Computed values

Q: What does HSE give for Ba<sub>4</sub>La<sub>2</sub>Ti<sub>3</sub>Nb<sub>2</sub>O<sub>18</sub> (R-3m)?
A: The heat of formation is -3.2 eV/atom.

Q: What does r²SCAN give for Ba<sub>3</sub>O<sub>2</sub>Te(010) (Cmcm)?
A: The r2SCAN-calculated energy of nondissociative adsorption of H<sub>2</sub> is -0.09 eV.

Q: What does HSE give for SrNb6O16 (Amm2)?
A: The calculated energy gap is 3.1 eV.

Task: estimate the r²SCAN result for a triclinic La16TbIr15O48(11-1) slab (No. 2) (remark: may be polar).
Answer: specific surface energy 1.5 J/m²

Task: estimate the r²SCAN+U result for Fe<sub>2</sub>RhBO<sub>6</sub> (P2<sub>1</sub>2<sub>1</sub>2<sub>1</sub>).
Answer: calculated energy gap 1.6 eV

Q: What does r²SCAN give for La<sub>2</sub>InO<sub>2</sub> (I4/mmm)?
A: The bulk modulus K is 56 GPa.

Q: What does r²SCAN give for Y19Ir4In17 (P4/m)?
A: The shear modulus is 32 GPa and the modulus of elasticity is 83 GPa.

Task: estimate the r²SCAN result for Ca<sub>3</sub>PbO(11-21) (P6<sub>3</sub>/mmc).
Answer: specific surface energy 0.9 J/m²

Q: What does r²SCAN+rVV10 give for Mg<sub>2</sub>HgTe<sub>3</sub> (Pnnm)?
A: The net magnetization is 0.0 μB/atom.

Task: estimate the r²SCAN result for NaLiMg<sub>2</sub>Sb<sub>2</sub>O<sub>8</sub> (I-4).
Answer: calculated lowest direct bandgap 2.88 eV

Q: What does GGA-PBEsol give for NaMg<sub>3</sub>Pt<sub>2</sub>Ga<sub>2</sub> (P3m1)?
A: The calculated energy gap is 0.0 eV.

Q: What does r²SCAN+U+rVV10 give for La2Cu3O6 (Cmmm)?
A: The mean atomic volume is 13 Å³/atom.

Task: estimate the RPBE result for the (111) surface of Ni6GaGe (Fm-3m).
Answer: energy of adsorption of COOH (GGA-RPBE) -0.66 eV, energy of adsorption of HCOO (GGA-RPBE) -0.87 eV and E<sub>ads</sub>(COOH) − E<sub>ads</sub>(HCOO) (RPBE) 0.21 eV

Task: estimate the r²SCAN result for Cs<sub>2</sub>TcO<sub>3</sub>F<sub>3</sub> (P6<sub>3</sub>mc).
Answer: E<sub>ST</sub>(h⁺) 1.23 eV and separation between the STH level and the top of the valence band 2.87 eV

Task: estimate the r²SCAN result for AgVF<sub>6</sub> (C2/m).
Answer: r2SCAN electronic dielectric constant 4.20

Q: What does DD-r²SCANH give for Al<sub>4</sub>(P<sub>2</sub>S<sub>6</sub>)<sub>3</sub> (C2)?
A: The calculated energy gap is 3.7 eV.

Task: estimate the r²SCAN result for PtSiS (Pca2<sub>1</sub>).
Answer: heat of formation -0.8 eV/atom

Q: What does r²SCAN+rVV10 give for AcWN<sub>3</sub> (R3c)?
A: The heat of formation is -1.3 eV/atom.

Task: estimate the r²SCAN+rVV10 result for LaCuBi<sub>2</sub>(103) (P4/nmm).
Answer: vacuum work function 3.9 eV

Task: estimate the r²SCAN+rVV10 result for Sr<sub>4</sub>Te<sub>3</sub>Cl<sub>2</sub>(0001) (P-3m1).
Answer: ionization potential (semilocal DFT) 5.33 eV and electron affinity χ from a semilocal functional 2.92 eV

Task: estimate the the study of doping limits (r²SCAN+rVV10, against HSE06's band edges) result for InGa<sub>2</sub>Sb<sub>3</sub> (Cc).
Answer: n-type Fermi-level pinning position below the conduction band edge -0.34 eV and p-type pinning level E<sub>pin</sub> − E<sub>VBM</sub> -0.83 eV

Task: estimate the r²SCAN result for ThPt<sub>63</sub> (Fm-3m).
Answer: bulk modulus K 256 GPa

Task: estimate the r²SCAN result for SrTi<sub>2</sub>O<sub>5</sub> (Cmcm).
Answer: high-frequency dielectric constant 4.22, min. optical phonon freq. (Γ point) 57 cm-1 and highest phonon frequency at Γ with the non-analytical term correction 892 cm-1

Task: estimate the HSE result for Li<sub>2</sub>MgNi<sub>3</sub>O<sub>8</sub> (R-3m).
Answer: calculated lowest direct bandgap 2.90 eV